Calculated properties

Within RPBE ΔSCF on r2SCAN+rVV10 geometries, a surface Ta atom (bonded to H and 5 N; 0.7 Å below the adsorbate-free surface's top heavy atom; one of 2 alike) beside intact adsorbed SiH2(NEt2)2 on TaN(100) (cubic, clean, distorted) (coverage = 0.65/nm2) (remark: its lab check passed, but had no case like this; the thin slab distorts; the surface is metastable, as it has a lower form; the slab is probably too thin, so it may be 0.4 eV off; its calibration, in a metal, may not carry over) is found to have a binding energy of the Ta 4f7/2 photoemission line (zero at the Fermi level, calibrated using one measured line) of 23.60 eV. A surface Ta atom (bonded to H and 10 Ta, and to C of the adsorbate; level with the adsorbate-free surface's top heavy atom; one of 3 alike) beside reacted GaMe3 (split into CH3Ga (on Ta) and 2 × CH3 (on Ta)) on bare Ta(110) (coverage 0.81 per nm²) was studied in RPBE ΔSCF on r2SCAN+rVV10 geometries (remark: its lab check passed, but had no case like this; other products may be lower), where its binding energy of the Ta 4f7/2 photoemission line (zero at the Fermi level, calibrated using one measured line) equals 22.03 eV and its Ta 4f7/2 chemical shift referenced to the substrate's own Ta 4f7/2 line equals 0.46 eV. A Ta atom (bonded to 5 I, and to O of the surface) of intact adsorbed TaI5 on hydroxylated α-cristobalite SiO₂(101) (single silanols, 4.9 OH/nm²) (coverage = 0.61/nm2) was studied in r2SCAN ΔSCF on r2SCAN+rVV10 geometries (remark: its lab check passed, but had no case like this; its calibration, in a metal, may not carry over; less sure for a transition metal in a compound), where its Ta 4f7/2 core ionization energy (relative to the vacuum level of the surface with no adsorbate, calibrated using one experimental peak) equals 32.00 eV.